α-cristobalite SiO2(101) with 4.9 single silanols per nm², band of the bend of OH bonded to Si (mixed with the Si-O stretch of OH bonded to Si; the higher in wavenumber of 2 such; one mode per cell) at the reacting site after the step O-HfI3* + H2S → O-HfI2(SH)* + HI (earlier: HfI4 binds at O-H and loses I as HI), 1.6 nm² cell; DFT-PBEsol (remark: not checked against measurements; the product may have lower forms); IR intensity per cell with the field normal to the surface 200 km/mol